Simulation summary

When monoclinic Ge₃SeS₅ (C2) is calculated with optB88-vdW (remark: doubtful: it includes the strain energy of another functional's geometry), the energy relative to the composition-weighted average of GeSe₂ and GeS₂ in their Fdd2 forms is 6.821 meV/atom. When triclinic ordered GeSe₁.₅S₀.₅ (P1) is calculated with MACE-MPA-0 (machine-learned potential) (remark: doubtful: the cell and its end members may not have kept one structure), the energy relative to the composition-weighted average of GeSe₂ and GeS₂ in their Fdd2 forms is 2.892 meV/atom.